First-principles data

compound	symmetry	case	functional	result
Al2RuGa3	R-3m, rhombohedral	with the lattice vectors of Mg2RuGa3	HSE12	density of states N(E) averaged over approximately E_F ± 0.2 eV 0.395 states/eV per atom
PtAu	Pm-3m	-	AM05	volume 15.9 Å³/atom
Ru4Zn3NiP4	P-43m, cubic	-	PBEsol	formation enthalpy -0.21 eV per atom
Cs4ZnSb2	R-3m, rhombohedral	-	LDA	formation enthalpy -0.48 eV per atom